DFT results

## ordered Pt₃Si₀.₅Ge₁.₅ (C2/m, #12)
PET-OMat-S (machine-learned potential) results
polycrystalline shear modulus in the Voigt-Reuss-Hill approximation: 54.28 GPa
VRH Young's modulus: 147.3 GPa
highest Γ-point phonon frequency of the simulation cell: 258.5 cm⁻¹
ΔH_mix relative to Pt₃Ge₂ (Cmcm) and Pt₃Si₂ (Cmcm): 11.70 meV atom⁻¹
Poisson's ratio (Hill): 0.357
longitudinal acoustic velocity (polycrystalline average): 4.101 km s⁻¹

## ScSb₂InO₆ (R3, #146)
r2SCAN results
remark: doubtful
compression modulus: 86 GPa

## CoNi₃Ga₄Ge₄ (I4̄2m, #121), under uniaxial strain of -2.4% in the [110] direction
r2SCAN results
mean density of states in a window of roughly ±0.4 eV centred on EF: 0.452 states/eV per atom
strain energy: 4.611 meV atom⁻¹
uniaxial stress (tension positive): -4.077 GPa

## Ba₂SrO₃ (P3̄m1, #164)
HSE06 results
calculated smallest direct gap: 3.771 eV

## weberite Sr₂Sb₂O₇
MACE-MPA-0 (machine-learned potential) results
ΔEf: -2.3 eV atom⁻¹

## TiNb₂RuN₄ (P3̄m1, #164)
PBEsol results
calculated band gap: 0.0 eV

## Cs₂AuI (R3̄m, #166)
r2SCAN results
cell volume per atom: 54 A^3/atom

## Pt (Fm-3m)
MS-B86bl results
mean density of states in a window of roughly ±0.4 eV centred on EF: 1.470 states/eV per atom

## PtAu₄ (I4/m, #87), -1.5% isotropic strain within the (100) plane
HSE06 results
cell volume per atom: 17 A^3/atom

## zincblende AlN, under uniaxial strain of -2% in the [110] direction
HSE06 results
calculated band gap: 4.4 eV
experimental value: unstrained AlN (zincblende, F-43m): band gap = 5.34 eV

## TaNb5Co2 (I4/mmm)
PBEsol results
compression modulus: 203 GPa

## Sc2InGa3N6 (P-3m1)
PBEsol results
long-wavelength index of refraction (isotropic average): 3.034